Simulation summary

- orthorhombic praseodymium rhodium boride PrRh2B2 [Fddd, no. 70]: DFT (PBE) (remark: 4f moments left out) magnetic moment per atom 0.0 Bohr magnetons per atom
- LiCuSbO4 [P2/c]: r2SCAN+D4 density ρ 5.44 g cm⁻³
- Na7Li [Pm-3]: r2SCAN meta-GGA magnetic moment per atom 0.0 Bohr magnetons per atom
- MnBr<sub>3</sub> [R3], transition: Curie: PBE force theorem paramagnetic Curie temperature θ<sub>p</sub> (force theorem) -25 K
- Mn<sub>4</sub>Rh<sub>3</sub>Te<sub>4</sub> [P-43m]: r2SCAN+rVV10 average volume per atom 20 Å³ per atom
- Cs<sub>3</sub>AcI<sub>6</sub> [P2<sub>1</sub>/c]: DFT (PBE) magnetic moment per atom 0.0 Bohr magnetons per atom
- LiSrSF [P4/nmm]: r2SCAN meta-GGA density ρ 3.46 g cm⁻³, energy above the lowest-energy combination of other phases 41 meV per atom, cohesive energy per atom 4.58 eV atom⁻¹
- Tl<sub>2</sub>MnPdCl<sub>6</sub> [R32]: r2SCAN+U formation enthalpy -1.2 eV atom⁻¹
- K2MnPdCl6 [I4/m]: r2SCAN+U average volume per atom 25 Å³ per atom
- stannite Cu2MnSnSe4 [I-42m]: DFT (PBE) calculated band gap E<sub>g</sub> 0.0 eV; vs lab value: Cu2MnSnSe4 (kesterite, I-4): band gap = 0.88 eV (direct)
- CsLiIn [I-42m]: r2SCAN meta-GGA magnetic moment per atom 0.0 Bohr magnetons per atom
- TaTeBr<sub>3</sub> [P2/c]: HSE06 hybrid DFT calculated E<sub>g</sub> (direct) 1.79 eV